* SrMgZnSn2 (110) surface (P4/nmm, No. 129): r²SCAN workfunction 3.86 eV
* rock-salt TiC (Fm-3m): r²SCAN vF (rms) 6.94 10⁵ m/s, a-axis plasma energy ħω_p 3.89 eV, plasma frequency along the b axis 3.89 eV, c-axis plasma frequency 3.89 eV
* ZrNb2H6 (013) surface (Immm, No. 71): r²SCAN+rVV10 surface formation energy 1.48 J/m²
* PaTaO5 (Pbcm, No. 57): HSE theoretical lowest direct bandgap 4.18 eV, bandgap calculated with spin–orbit coupling (SOC) 4.15 eV
* Pd4Cu3 (11-1) surface (C2/m, No. 12): r²SCAN surface formation energy 1.60 J/m²
* Nd2Cu2Tl (P4/mbm), no spin: r²SCAN density ρ 8.92 g cm⁻³, electronic density of states at the Fermi level N(EF) 0.705 per eV per atom
* Fe2Pd (Fd-3m): r²SCAN cell volume per atom 13.0 A^3/atom
* CuMg14ZnO16 (Cmmm, No. 65): r²SCAN+U (remark: the magnetic order is undecided) FM stabilisation energy against the most favourable competing order -1 meV per magnetic atom
* V3Ga2N (211) surface (P4_132, No. 213): r²SCAN surface formation energy 1.99 J/m²
* orthorhombic Cu2CdGeS4: AMSET without the carriers' screening of phonons (r²SCAN's bands fitted to HSE06's, with spin-orbit coupling) AMSET electron drift mobility at T = 600 K 136 cm²/(V s), peak n-type thermoelectric power factor S²σ at 600 K from AMSET 6.0 μW/(cm K²), n-type Seebeck coefficient S (10¹⁹ cm⁻³, 600 K, AMSET) -191 uV/K, peak dimensionless figure of merit for electron carriers at 600 K with an assumed phonon thermal conductivity κph 0.29, AMSET-calculated n-type mobility at 600 K along the axis with the second-highest mobility 138 cm²/(V s), polar optical phonon scattering rate of electrons in the pure crystal at 600 K 55.8 per ps
* NaErTi2O6 (100) surface (Pmc2_1, No. 26): r²SCAN+rVV10 (remark: 4f levels left out) ionisation energy 5.81 eV
* Hf2MnCo5B2 (P4/mbm, No. 127): r²SCAN formation energy from the elements -0.48 eV per atom
* Fe6AlB2 (Immm, No. 71): r²SCAN largest local moment 2.60 μB, μ_0M_s 1.78 T, magnitude of the spin polarization at the Fermi level 40 %, FM stabilisation energy against the most favourable competing order 110 meV per magnetic atom
* MgGa2PbAs4 (102) surface (I-42m, No. 121): r²SCAN+rVV10 surface formation energy 0.74 J/m²
* ScMg2Ni (I4/mmm): r²SCAN r2SCAN electron-phonon resistivity at 300 K in the lowest-resistivity direction 16.68 micro-ohm cm
* calcite-type GaBO3 (R-3c), temperature: 300, grain: 20: GGA-PBEsol lattice thermal conductivity along the most conductive direction at 300 K from the Boltzmann transport equation with PBEsol 16.48 W m-1 K-1, average lattice thermal conductivity of the isotopically pure crystal at 300 K (BTE, PBEsol) 16.33 W m-1 K-1, four-phonon scattering fraction for heat-carrying phonons at 300 K (BTE, PBEsol) 3.0 %, mean free path at which the normalised cumulative κph reaches 0.5 at 300 K in PBEsol BTE calculations 36.1 nm, phonon thermal conductivity in the a direction at 300 K from the BTE with PBEsol force constants 15.86 W m-1 K-1, BTE-calculated LTC parallel to the b axis at 300 K using the PBEsol functional 15.86 W m-1 K-1
* Zr3In (P4/mmm), (212) surface: r²SCAN+rVV10 workfunction 3.76 eV
* Cs2AgYBr6 (100) surface (I4/m, No. 87): r²SCAN surface formation energy 0.20 J/m²
* Mg5(AsO4)3F (P6_3/m, No. 176): G0W0 with spin-orbit coupling theoretical Eg 7.06 eV
* α-Zr(SO4)2: HSE theoretical Eg 5.49 eV
* CuTi2O2(PO4)2 (P2_1/c, No. 14): HSE HSE06 maximum zone-center phonon frequency without the non-analytical term correction 1180 cm⁻¹, IR intensity of the strongest mode (HSE06) 3723 km/mol per formula unit, volume-normalized sum of all IR mode intensities calculated with HSE06 110.11 km/mol per Å³, HSE06 intensity of the strongest IR band as a share of the total IR intensity 19 %
* NiGeO3 (R-3), (10-17) surface: r²SCAN surface formation energy 1.24 J/m²
* Pr6IrO12 (R-3, No. 148): r²SCAN (remark: 4f levels left out) theoretical Eg 1.06 eV
* Y3IrGa3 (Cmcm, No. 63), wavelength: 633, thickness: 10: r²SCAN CIE b* 8, chroma 8, flat-surface solar absorptance 46 %, visible light transmission (VLT) at 10 nm film thickness 34 %, width of the spectral range with hyperbolic behavior 0.00 eV, absolute reflectance anisotropy between polarizations at 633 nm 8 points